{"formula": "L12 CuAu3", "case": "(111) in-plane biaxial strain of -2%", "xc": "r2SCAN", "remark": "doubtful", "density of electronic states g(E) within roughly 0.2 eV on either side of the Fermi level [states/eV per atom]": 0.284, "⟨v_F⟩ [10⁵ m/s]": 9.364, "E_strained − E_unstrained [meV/atom]": 6.833}
{"formula": "CoPd5", "sg": "P-6m2", "case": "+1.6% biaxial strain in the (0001) plane", "xc": "MVS", "density of electronic states g(E) within roughly 0.2 eV on either side of the Fermi level [states/eV per atom]": 1.189, "electron spin polarization in an energy window around E_F [%]": -72.65, "largest on-site spin moment [μ_B]": 2.261}
{"formula": "V3Nb3Ge2Si", "sg": "P-62m", "xc": "PBEsol", "density of electronic states g(E) within roughly 0.2 eV on either side of the Fermi level [states/eV per atom]": 0.887, "electron spin polarization in an energy window around E_F [%]": -27.49, "largest on-site spin moment [μ_B]": 0.769}
{"formula": "trigonal AuPt2La6", "sg": "No. 162", "xc": "PBEsol", "density of electronic states g(E) within roughly 0.2 eV on either side of the Fermi level [states/eV per atom]": 1.494}
{"formula": "Mg3Pd4Ga2", "sg": "P-3m1", "case": "-1.2% biaxial strain in the (0001) plane", "xc": "r2SCAN", "density of electronic states g(E) within roughly 0.2 eV on either side of the Fermi level [states/eV per atom]": 0.341, "average of the two in-plane principal stresses (tension taken as positive) [GPa]": -3.010}
{"formula": "Zr3Nb3Ir2", "sg": "Pmm2", "xc": "SOGGA11", "density of electronic states g(E) within roughly 0.2 eV on either side of the Fermi level [states/eV per atom]": 0.864}
{"formula": "monoclinic NiPd2PtGe4", "sg": "No. 6", "case": "under uniaxial strain of +1.5% in the [001] direction", "xc": "PBEsol", "density of electronic states g(E) within roughly 0.2 eV on either side of the Fermi level [states/eV per atom]": 0.300, "E_strained − E_unstrained [meV/atom]": 1.137, "uniaxial stress (+ tensile, − compressive) [GPa]": 1.776}
{"formula": "trigonal ordered Hf0.5Ti2.5C2", "sg": "No. 156", "case": "pressurized to 4 GPa", "xc": "LDA", "density of electronic states g(E) within roughly 0.2 eV on either side of the Fermi level [states/eV per atom]": 0.335}
{"formula": "tetragonal AuRuTi4", "sg": "No. 123", "case": "+3.6% [001] uniaxial strain, lateral dimensions fixed", "xc": "PBEsol", "density of electronic states g(E) within roughly 0.2 eV on either side of the Fermi level [states/eV per atom]": 0.604, "uniaxial stress (+ tensile, − compressive) [GPa]": 6.684}
{"formula": "hexagonal Mn2Ge", "sg": "No. 194", "case": "under uniaxial strain of -2% in the [0001] direction", "xc": "PBEsol", "density of electronic states g(E) within roughly 0.2 eV on either side of the Fermi level [states/eV per atom]": 0.979, "electron spin polarization in an energy window around E_F [%]": -14.01, "largest on-site spin moment [μ_B]": 2.053, "E_strained − E_unstrained [meV/atom]": 5.629, "uniaxial stress (+ tensile, − compressive) [GPa]": -7.185}
{"formula": "Zr2Co3Ni", "sg": "R-3m", "case": "+0.75% biaxial strain in the (10-10) plane", "xc": "optB88-vdW", "density of electronic states g(E) within roughly 0.2 eV on either side of the Fermi level [states/eV per atom]": 1.258}
{"formula": "tetragonal AgAuEr", "sg": "No. 107", "xc": "PBEsol", "density of electronic states g(E) within roughly 0.2 eV on either side of the Fermi level [states/eV per atom]": 2.559, "⟨v_F⟩ [10⁵ m/s]": 0.975, "electron spin polarization in an energy window around E_F [%]": -85.09, "largest on-site spin moment [μ_B]": 2.565}
{"formula": "orthorhombic La6GePb2", "sg": "No. 38", "case": "in the unit cell of La6GeSb2", "xc": "PBEsol", "density of electronic states g(E) within roughly 0.2 eV on either side of the Fermi level [states/eV per atom]": 0.908}
{"formula": "tetragonal MnSiAl2", "sg": "No. 139", "xc": "r2SCAN", "density of electronic states g(E) within roughly 0.2 eV on either side of the Fermi level [states/eV per atom]": 0.253, "⟨v_F⟩ [10⁵ m/s]": 7.400, "electron spin polarization in an energy window around E_F [%]": 33.76, "largest on-site spin moment [μ_B]": 2.764, "orbital part of the moment on the most strongly magnetic element [μ_B]": -0.001}
{"formula": "cubic Pb3Y", "sg": "No. 221", "xc": "HSE06", "remark": "doubtful", "density of electronic states g(E) within roughly 0.2 eV on either side of the Fermi level [states/eV per atom]": 0.467, "⟨v_F⟩ [10⁵ m/s]": 6.992}
{"formula": "rhombohedral AuCu3InDy", "sg": "No. 160", "xc": "r2SCAN", "remark": "doubtful", "density of electronic states g(E) within roughly 0.2 eV on either side of the Fermi level [states/eV per atom]": 0.848}